Calculated properties

[transition-state theory on HSE06-D3(BJ)//r2SCAN+rVV10] amorphous HfO₂ surface bearing 6.7 OH groups per nm², HfCl4 adsorbed on a full inhibitor layer of benzenethiol (bound by PhSH + OH* → C6H5S* + H2O; 4.2 per nm²), less one molecule per cell,, 1.19 nm² surface unit cell, gas-phase pressure of 10 Pa (remark: not checked against measurements; one patch of a glass that a learned potential made; with estimated vibrations): log10 θ_eq of the intact molecule at 250 °C, neglecting reactions = -0.4
[transition-state theory on ωB97M-V//r2SCAN+rVV10] amorphous SiO₂ surface with a Si-CH₃ density of 4.1 nm⁻², (cyclopentadienyl)tris(dimethylamido)hafnium adsorbed, 1.45 nm² surface unit cell, gas-phase pressure of 10 Pa (remark: not checked against measurements; one patch of a glass that a learned potential made; the slab may have a lower form): log10 θ_eq of the intact molecule at 250 °C, neglecting reactions = -7.5
[transition-state theory on rev-vdW-DF2//r2SCAN+rVV10] clean (100) surface of TiN, MoOF4 adsorbed on a full inhibitor layer of butanethiol (bound by BuSH → C4H9S* + ½ H2; 5.6 per nm²), 1.78 nm² surface unit cell, gas-phase pressure of 10 Pa (remark: not checked against measurements; its electronic state is in doubt; the adsorbed precursor is ionized, so this holds only at about one per cell; the reference layer relaxed to a lower form; with estimated vibrations): log10 θ_eq of the intact molecule at 400 °C, neglecting reactions = -8.5
[transition-state theory on r2SCAN+rVV10] bare Ru(0001) slab, benzaldehyde adsorbed, 1.01 nm² surface unit cell, gas-phase pressure of 10 Pa: log10 θ_eq of the intact molecule at 250 °C, neglecting reactions = 0.0
[transition-state theory on ωB97M-V//r2SCAN+rVV10] amorphous Si₃N₄ with surface densities of 4.3 NH₂ and 4.3 NH per nm², tricarbonyl(trimethylenemethane)ruthenium adsorbed on a full inhibitor layer of acetic acid (bound by AcOH + NH2* → C2H3O2* + NH3; 4.3 per nm²), 1.16 nm² surface unit cell, gas-phase pressure of 10 Pa (remark: not checked against measurements; one patch of a glass that a learned potential made; the slab has a lower form; with estimated vibrations): log10 θ_eq of the intact molecule at 250 °C, neglecting reactions = -7.5
[transition-state theory on rev-vdW-DF2//r2SCAN+rVV10] bare Cu(111) slab, trichloro(propyl)silane adsorbed, 0.88 nm² surface unit cell, gas-phase pressure of 10 Pa (remark: this method missed its lab check on desorption): log10 θ_eq of the intact molecule at 250 °C, neglecting reactions = -8.2
[transition-state theory on optB88-vdW//r2SCAN+rVV10] bare W(110) slab, Mo(CO)6 adsorbed on a full inhibitor layer of N,N-dimethylaniline (bound by PhNMe2 → C8H10N* + ½ H2; 2.0 per nm²), 1.48 nm² surface unit cell, gas-phase pressure of 10 Pa (remark: not checked against measurements; with estimated vibrations): log10 θ_eq of the intact molecule at 250 °C, neglecting reactions = -9.3
[transition-state theory on ωB97M-V//r2SCAN+rVV10] hydroxylated monoclinic ZrO2(-111), with 4.5 bridging OH per nm², carrying the product of O-H* + Ru(EtCp)2 → O-Ru(EtCp)* + EtCpH, H2 adsorbed, 1.33 nm² surface unit cell, gas-phase pressure of 10 Pa (remark: not checked against measurements; the precursor's own reaction is doubtful): log10 θ_eq of the intact molecule at 250 °C, neglecting reactions = -9.0
[transition-state theory on r2SCAN+rVV10] bare Mo(110), MoO2Cl2 adsorbed on a full inhibitor layer of benzaldehyde (bound by benzaldehyde → C7H5O* + ½ H2; 2.0 per nm²), less one molecule per cell,, 1.54 nm² cell, gas at 10 Pa (remark: not checked against measurements; with estimated vibrations): log10 θ_eq of the intact molecule at 400 °C, neglecting reactions = 0.0
[transition-state theory on HSE06-D3(BJ)//r2SCAN+rVV10] (110) face of silicon in which every outermost atom carries one hydrogen atom, methylsilane adsorbed, 1.25 nm² surface unit cell, gas-phase pressure of 10 Pa (remark: not checked against measurements): log10 θ_eq of the intact molecule at 250 °C, neglecting reactions = -8.3
[transition-state theory on rev-vdW-DF2//r2SCAN+rVV10] bare Ir(111) slab, aniline adsorbed, 1.02 nm² surface unit cell, gas-phase pressure of 10 Pa (remark: this method missed its lab check on desorption): log10 θ_eq of the intact molecule at 250 °C, neglecting reactions = 0.0
[transition-state theory on optB88-vdW//r2SCAN+rVV10] amorphous WO₃ with an OH density of 4.1 nm⁻², as a model of native W oxide, MoCl5 adsorbed on a full inhibitor layer of butanethiol (bound by BuSH + OH* → C4H9S* + H2O; 4.1 per nm²), 1.46 nm² surface unit cell, gas-phase pressure of 10 Pa (remark: not checked against measurements; one patch of a glass that a learned potential made; with estimated vibrations): log10 θ_eq of the intact molecule at 400 °C, neglecting reactions = -7.2
[transition-state theory on HSE06-D3(BJ)//r2SCAN+rVV10] amorphous Al₂O₃ surface bearing 7.2 OH groups per nm², bis(ethylcyclopentadienyl)ruthenium adsorbed, 1.11 nm² surface unit cell, gas-phase pressure of 10 Pa (remark: not checked against measurements; includes a surface proton's move; one patch of a glass that a learned potential made; the slab has a lower form): log10 θ_eq of the intact molecule at 250 °C, neglecting reactions = -2.5
[transition-state theory on rev-vdW-DF2//r2SCAN+rVV10] bare Pt(111), tetrakis(dimethylamido)hafnium adsorbed on a full inhibitor layer of trimethoxy(propyl)silane (bound by Si(nPr)(OMe)3 → SiC6H15O3* + ½ H2; 1.8 per nm²), 1.67 nm² cell, gas at 10 Pa (remark: not checked against measurements; with estimated vibrations): log10 θ_eq of the intact molecule at 250 °C, neglecting reactions = -12.5
[transition-state theory on HSE06-D3(BJ)//r2SCAN+rVV10] amorphous TiO₂ surface bearing 4.1 OH groups per nm², TiCl4 adsorbed on a full inhibitor layer of aniline (bound by aniline + OH* → C6H6N* + H2O; 2.7 per nm²), 1.46 nm² surface unit cell, gas-phase pressure of 10 Pa (remark: not checked against measurements; one patch of a glass that a learned potential made; with estimated vibrations): log10 θ_eq of the intact molecule at 250 °C, neglecting reactions = 0.0